First-principles data

Hf6MnSn2 [P-62m], Ga substituting for Sn, 1 in 6 by PET-OMAD-S (machine-learned potential) → substitution energy 0.1 eV
Ag<sub>2</sub>HgSnS<sub>2</sub>Se<sub>2</sub> [C2, No. 5], Cl<sub>Se</sub> center, 1 out of 8 by r²SCAN → substitution energy 0.0 eV
CaVB4 [P6/mmm], Mn substituting for V, 1 in 4 by GGA-PBEsol → substitution energy 1.7 eV
gamma-molybdenum monocarbide, P<sub>C</sub> center, 1 out of 18 by HSE → substitution energy 0.4 eV
4Hb-tantalum disulfide, Zn<sub>Ta</sub> center (site 2 of 2), 1 out of 12 by HSE06+D3(BJ) → substitution energy 3.9 eV
HfSi<sub>2</sub>C<sub>3</sub> [Imm2, No. 44], Lu<sub>Hf</sub> center, 1 out of 9 by HSE (remark: doubtful: it includes the strain energy of another functional's geometry) → substitution energy 1.7 eV
ScZrRuFe [F-43m], Hf substituting for Zr, 1 in 8 by SOGGA → substitution energy -0.2 eV
Tl<sub>2</sub>GeSe<sub>3</sub> [P-1, No. 2], As<sub>Se</sub> center (site 2 of 3), 1 out of 18 by LDA (remark: doubtful: it includes the strain energy of another functional's geometry) → substitution energy 1.5 eV